Relaxed structures from a DFT study of CH4 adsorbed on bare Nb(110)

They can include metastable forms and reference structures, such as a clean host or a free molecule. Learned potentials proposed many of the starting structures, and made any amorphous part.

A slab (CH4Nb64), relaxed in r2SCAN+rVV10 with the first 32 atoms held:
69
Lattice="11.4108 0 0 -3.8036 10.7582 0 0 0 24" pbc="T T F"
Nb 0.951 1.345 5
Nb 3.804 1.345 5
Nb 6.656 1.345 5
Nb 9.509 1.345 5
Nb 0 4.034 5
Nb 2.853 4.034 5
Nb 5.705 4.034 5
Nb 8.558 4.034 5
Nb -0.951 6.724 5
Nb 1.902 6.724 5
Nb 4.755 6.724 5
Nb 7.607 6.724 5
Nb -1.902 9.413 5
Nb 0.951 9.413 5
Nb 3.804 9.413 5
Nb 6.656 9.413 5
Nb 0 0 7.329
Nb 2.853 0 7.329
Nb 5.705 0 7.329
Nb 8.558 0 7.329
Nb -0.951 2.689 7.329
Nb 1.902 2.689 7.329
Nb 4.755 2.689 7.329
Nb 7.607 2.689 7.329
Nb -1.902 5.379 7.329
Nb 0.951 5.379 7.329
Nb 3.804 5.379 7.329
Nb 6.656 5.379 7.329
Nb -2.853 8.069 7.329
Nb 0 8.069 7.329
Nb 2.853 8.069 7.329
Nb 5.705 8.069 7.329
Nb 0.951 1.346 9.659
Nb 3.806 1.344 9.659
Nb 6.657 1.346 9.661
Nb 9.509 1.345 9.66
Nb -0.002 4.036 9.659
Nb 2.856 4.04 9.675
Nb 5.704 4.035 9.669
Nb 8.557 4.033 9.66
Nb -0.95 6.725 9.66
Nb 1.903 6.723 9.669
Nb 4.751 6.719 9.674
Nb 7.609 6.722 9.659
Nb -1.902 9.413 9.66
Nb 0.951 9.412 9.661
Nb 3.802 9.414 9.659
Nb 6.656 9.412 9.659
Nb 0 0 11.893
Nb 5.706 0 11.898
Nb 8.559 0.002 11.897
Nb 1.899 2.688 11.877
Nb 4.765 2.676 11.888
Nb 7.621 2.68 11.901
Nb 10.457 2.688 11.897
Nb -1.902 5.379 11.898
Nb 0.933 5.385 11.888
Nb 6.673 5.374 11.887
Nb -2.85 8.07 11.897
Nb -0.014 8.078 11.902
Nb 2.843 8.081 11.887
Nb 5.707 8.069 11.879
Nb -0.951 10.755 11.897
Nb 3.804 5.379 11.959
H 4.534 4.849 14.535
H 3.055 5.877 14.611
C 3.802 5.329 15.195
H 3.299 4.558 15.775
H 4.325 6.03 15.843

A slab (CH4Nb64), relaxed in r2SCAN+rVV10 with the first 32 atoms held:
69
Lattice="11.4108 0 0 -3.8036 10.7582 0 0 0 24" pbc="T T F"
Nb 0.951 1.345 5
Nb 3.804 1.345 5
Nb 6.656 1.345 5
Nb 9.509 1.345 5
Nb 0 4.034 5
Nb 2.853 4.034 5
Nb 5.705 4.034 5
Nb 8.558 4.034 5
Nb -0.951 6.724 5
Nb 1.902 6.724 5
Nb 4.755 6.724 5
Nb 7.607 6.724 5
Nb -1.902 9.413 5
Nb 0.951 9.413 5
Nb 3.804 9.413 5
Nb 6.656 9.413 5
Nb 0 0 7.329
Nb 2.853 0 7.329
Nb 5.705 0 7.329
Nb 8.558 0 7.329
Nb -0.951 2.689 7.329
Nb 1.902 2.689 7.329
Nb 4.755 2.689 7.329
Nb 7.607 2.689 7.329
Nb -1.902 5.379 7.329
Nb 0.951 5.379 7.329
Nb 3.804 5.379 7.329
Nb 6.656 5.379 7.329
Nb -2.853 8.069 7.329
Nb 0 8.069 7.329
Nb 2.853 8.069 7.329
Nb 5.705 8.069 7.329
Nb 0.951 1.345 9.661
Nb 3.805 1.344 9.662
Nb 6.657 1.345 9.662
Nb 9.509 1.344 9.662
Nb -0.001 4.035 9.661
Nb 2.854 4.036 9.668
Nb 5.706 4.034 9.665
Nb 8.558 4.034 9.661
Nb -0.951 6.725 9.662
Nb 1.901 6.724 9.665
Nb 4.753 6.722 9.668
Nb 7.608 6.723 9.661
Nb -1.902 9.414 9.662
Nb 0.95 9.413 9.662
Nb 3.803 9.414 9.662
Nb 6.656 9.413 9.662
Nb 0 -0.001 11.896
Nb 5.705 0 11.898
Nb 8.559 0.001 11.897
Nb 1.9 2.687 11.886
Nb 4.762 2.682 11.893
Nb 7.613 2.686 11.899
Nb 10.459 2.689 11.897
Nb -1.902 5.379 11.898
Nb 0.941 5.383 11.892
Nb 3.804 5.38 11.914
Nb 6.664 5.377 11.892
Nb -2.852 8.07 11.898
Nb -0.006 8.073 11.899
Nb 2.848 8.075 11.892
Nb 5.706 8.07 11.891
Nb -0.951 10.757 11.898
H 4.526 4.919 15.004
H 2.994 5.835 15.016
C 3.61 5.119 15.563
H 3.056 4.191 15.691
H 3.87 5.539 16.533

A slab (CH4Nb64), relaxed in r2SCAN+rVV10 with the first 32 atoms held:
69
Lattice="11.4108 0 0 -3.8036 10.7582 0 0 0 24" pbc="T T F"
Nb 0.951 1.345 5
Nb 3.804 1.345 5
Nb 6.656 1.345 5
Nb 9.509 1.345 5
Nb 0 4.034 5
Nb 2.853 4.034 5
Nb 5.705 4.034 5
Nb 8.558 4.034 5
Nb -0.951 6.724 5
Nb 1.902 6.724 5
Nb 4.755 6.724 5
Nb 7.607 6.724 5
Nb -1.902 9.413 5
Nb 0.951 9.413 5
Nb 3.804 9.413 5
Nb 6.656 9.413 5
Nb 0 0 7.329
Nb 2.853 0 7.329
Nb 5.705 0 7.329
Nb 8.558 0 7.329
Nb -0.951 2.689 7.329
Nb 1.902 2.689 7.329
Nb 4.755 2.689 7.329
Nb 7.607 2.689 7.329
Nb -1.902 5.379 7.329
Nb 0.951 5.379 7.329
Nb 3.804 5.379 7.329
Nb 6.656 5.379 7.329
Nb -2.853 8.069 7.329
Nb 0 8.069 7.329
Nb 2.853 8.069 7.329
Nb 5.705 8.069 7.329
Nb 0.951 1.345 9.662
Nb 3.805 1.344 9.662
Nb 6.657 1.345 9.662
Nb 9.509 1.344 9.662
Nb -0.002 4.036 9.662
Nb 2.854 4.036 9.666
Nb 5.707 4.033 9.665
Nb 8.558 4.033 9.662
Nb -0.952 6.725 9.661
Nb 1.9 6.725 9.665
Nb 4.754 6.722 9.666
Nb 7.608 6.723 9.662
Nb -1.903 9.414 9.662
Nb 0.95 9.414 9.662
Nb 3.802 9.414 9.662
Nb 6.656 9.413 9.662
Nb 0 0 11.896
Nb 2.852 -0.001 11.897
Nb 5.706 0 11.898
Nb 8.558 0.001 11.898
Nb 1.902 2.688 11.887
Nb 4.761 2.684 11.895
Nb 7.613 2.686 11.9
Nb 10.458 2.69 11.898
Nb -1.902 5.378 11.898
Nb 0.941 5.383 11.892
Nb 3.808 5.376 11.906
Nb 6.663 5.375 11.896
Nb -2.853 8.07 11.897
Nb -0.006 8.073 11.899
Nb 2.846 8.075 11.892
Nb 5.708 8.069 11.889
H 4.177 5.024 14.921
H 2.479 5.246 15.407
H 3.587 6.639 15.386
C 3.503 5.571 15.584
H 3.781 5.367 16.617

A slab (CH4Nb64), relaxed in rev-vdW-DF2 with the first 32 atoms held:
69
Lattice="11.4062 0 0 -3.8021 10.7539 0 0 0 23.9904" pbc="T T F"
Nb 0.951 1.345 4.998
Nb 3.803 1.345 4.998
Nb 6.653 1.345 4.998
Nb 9.505 1.345 4.998
Nb 0 4.032 4.998
Nb 2.852 4.032 4.998
Nb 5.703 4.032 4.998
Nb 8.555 4.032 4.998
Nb -0.951 6.721 4.998
Nb 1.901 6.721 4.998
Nb 4.753 6.721 4.998
Nb 7.604 6.721 4.998
Nb -1.901 9.409 4.998
Nb 0.951 9.409 4.998
Nb 3.803 9.409 4.998
Nb 6.653 9.409 4.998
Nb 0 0 7.326
Nb 2.852 0 7.326
Nb 5.703 0 7.326
Nb 8.555 0 7.326
Nb -0.951 2.688 7.326
Nb 1.901 2.688 7.326
Nb 4.753 2.688 7.326
Nb 7.604 2.688 7.326
Nb -1.901 5.377 7.326
Nb 0.951 5.377 7.326
Nb 3.803 5.377 7.326
Nb 6.653 5.377 7.326
Nb -2.852 8.066 7.326
Nb 0 8.066 7.326
Nb 2.852 8.066 7.326
Nb 5.703 8.066 7.326
Nb 0.951 1.344 9.667
Nb 3.803 1.344 9.667
Nb 6.654 1.344 9.667
Nb 9.505 1.344 9.667
Nb -0.001 4.033 9.667
Nb 2.852 4.034 9.67
Nb 5.703 4.032 9.669
Nb 8.555 4.032 9.667
Nb -0.951 6.722 9.667
Nb 1.901 6.721 9.669
Nb 4.752 6.72 9.671
Nb 7.605 6.72 9.667
Nb -1.901 9.41 9.667
Nb 0.95 9.41 9.667
Nb 3.801 9.41 9.667
Nb 6.653 9.409 9.667
Nb 0 0 11.903
Nb 2.851 -0.001 11.904
Nb 5.703 0 11.905
Nb 8.555 0.001 11.904
Nb -0.951 2.688 11.904
Nb 1.9 2.687 11.899
Nb 4.756 2.684 11.901
Nb 7.607 2.687 11.905
Nb -1.901 5.377 11.905
Nb 0.944 5.379 11.901
Nb 3.802 5.377 11.913
Nb 6.659 5.375 11.901
Nb -2.851 8.066 11.904
Nb -0.003 8.067 11.905
Nb 2.848 8.07 11.901
Nb 5.704 8.066 11.899
H 4.482 4.867 15.072
H 3.055 5.958 15.06
C 3.787 5.444 15.699
H 4.35 6.188 16.275
H 3.259 4.762 16.377

A slab (CH4Nb64), relaxed in vdW-DF2 with the first 32 atoms held:
69
Lattice="11.7131 0 0 -3.9044 11.0433 0 0 0 24.636" pbc="T T F"
Nb 0.976 1.381 5.133
Nb 3.905 1.381 5.133
Nb 6.832 1.381 5.133
Nb 9.761 1.381 5.133
Nb 0 4.141 5.133
Nb 2.929 4.141 5.133
Nb 5.856 4.141 5.133
Nb 8.785 4.141 5.133
Nb -0.976 6.902 5.133
Nb 1.952 6.902 5.133
Nb 4.881 6.902 5.133
Nb 7.809 6.902 5.133
Nb -1.952 9.662 5.133
Nb 0.976 9.662 5.133
Nb 3.905 9.662 5.133
Nb 6.832 9.662 5.133
Nb 0 0 7.523
Nb 2.929 0 7.523
Nb 5.856 0 7.523
Nb 8.785 0 7.523
Nb -0.976 2.76 7.523
Nb 1.952 2.76 7.523
Nb 4.881 2.76 7.523
Nb 7.809 2.76 7.523
Nb -1.952 5.521 7.523
Nb 0.976 5.521 7.523
Nb 3.905 5.521 7.523
Nb 6.832 5.521 7.523
Nb -2.929 8.283 7.523
Nb 0 8.283 7.523
Nb 2.929 8.283 7.523
Nb 5.856 8.283 7.523
Nb 0.976 1.381 9.923
Nb 3.905 1.38 9.923
Nb 6.833 1.38 9.923
Nb 9.761 1.38 9.923
Nb 0 4.142 9.922
Nb 2.929 4.141 9.924
Nb 5.858 4.141 9.923
Nb 8.785 4.141 9.922
Nb -0.976 6.902 9.922
Nb 1.952 6.903 9.923
Nb 4.881 6.902 9.923
Nb 7.809 6.902 9.922
Nb -1.952 9.663 9.923
Nb 0.976 9.663 9.923
Nb 3.904 9.663 9.923
Nb 6.833 9.663 9.923
Nb 0.001 0 12.211
Nb 2.928 0 12.211
Nb 5.857 0 12.212
Nb 8.785 0.001 12.211
Nb -0.976 2.761 12.211
Nb 1.952 2.761 12.209
Nb 4.882 2.759 12.21
Nb 7.81 2.76 12.211
Nb -1.952 5.522 12.211
Nb 0.972 5.523 12.208
Nb 3.907 5.521 12.209
Nb 6.836 5.521 12.209
Nb -2.928 8.283 12.211
Nb -0.001 8.283 12.211
Nb 2.926 8.286 12.208
Nb 5.858 8.283 12.208
H 4.514 5.403 15.729
H 3.081 6.428 15.981
H 3.019 4.695 16.385
C 3.65 5.584 16.371
H 3.991 5.809 17.381
